Simulation summary

Compound  Space group  System  Functional  Remark  Result
cubic AlDy  Pm-3m  (110) surface plane, 5.0 Å film  BEEF-vdW  -  vacuum work function 3.1 eV
Se$_3$Sn$_2$Sr  -  film, in (010) orientation,, about 11 Å thick (on the ordered crystal's own axes), with Te for the outermost Se  optB88-vdW  -  ionization potential (IP) 4.7 eV
CaRuSn  -  film, in (100) orientation,, about 9 Å thick (on the ordered crystal's own axes)  DFT-r2SCAN  -  DOS within ~0.2 eV of E$_F$ 0.520 states/eV per atom
monoclinic Br$_2$FGeRb  P2$_1$/m  Bi substitutional on Ge (BiGe), 1 in 6  DFT-r2SCAN  -  net spin magnetic moment per cell 1 μ_B; largest on-site spin moment 0.137 μ_B
tetragonal InNSc$_2$Y  P4/mmm  -  DFT-r2SCAN  doubtful: the cell and its end members may not have kept one structure  formation energy referenced to the Pm-3m phases of Sc$_3$InN and Y$_3$InN 29.21 meV/atom
Ca2Pt4GaSi3  C222  As substituting for Si (5-fold site), 1 in 9  optPBE-vdW  -  DOS within ~0.4 eV of E$_F$ 0.415 states/eV per atom
orthorhombic SnTa$_5$  Cmmm  (010) surface plane, 6.8 Å film  DFT-HSE06  -  DOS within ~0.2 eV of E$_F$ 1.043 states/eV per atom
tetragonal AuNiPt$_4$  P4/mmm  (101) surface plane, 10.7 Å film  DFT-PBEsol  -  surface formation energy 2.0 J m⁻²
monoclinic Mg$_2$O$_7$SrTi$_2$  Cm  -  DFT-HSE06  -  computed energy gap 2.6 eV
tetragonal Al$_7$Ba$_2$Zn  P-4m2  neutral Al self-interstitial (Al$_{\mathrm{i}}$), 40-atom cell, from the pure elements  r2SCAN+SOC  doubtful: it includes the strain energy of another functional's geometry  E$_f$ 1.3 eV
rhombohedral ordered CoSe$_{0.75}$S$_{1.25}$  R3  -  SevenNet-0 (machine-learned potential)  -  VRH shear modulus G 49.93 GPa; Young's modulus E in the Hill approximation 129.8 GPa; maximum phonon frequency at Γ (simulation cell) 307.3 cm^-1; formation energy referenced to the Pa-3 phases of CoS$_2$ and CoSe$_2$ 21.12 meV/atom; Voigt-Reuss-Hill Poisson ratio ν$_{VRH}$ 0.300; polycrystalline P-wave velocity 5.437 km s⁻¹
Fe5CoGe6  P2/m  neutral Fe-on-Ge antisite (next to 6 Fe), 24-atom cell  DFT-r2SCAN  -  average outward relaxation of the first-neighbor shell around the defect 0.035 Å; maximum host-atom displacement 0.167 Å
BaPt3  R-3m  -  DFT-r2SCAN  doubtful  mean carrier speed at the Fermi energy 6.013 10⁵ m/s
wurtzite-derived zinc silicon nitride  -  Fe substitutional on Si (FeSi), 25% Fe  vdW-DF-cx  -  net spin magnetic moment per cell 4 μ_B; largest on-site spin moment 3.120 μ_B
Rh5In6  Immm  (001) surface, 13.6 Å film  DFT-PBEsol  -  surface formation energy 1.2 J m⁻²
trigonal As$_3$Ga$_5$InN$_3$  P3m1  Si substitutional on N (SiN) (site 1 of 3), 1 in 12  DFT-r2SCAN  -  ΔE$_{sub}$ 1.2 eV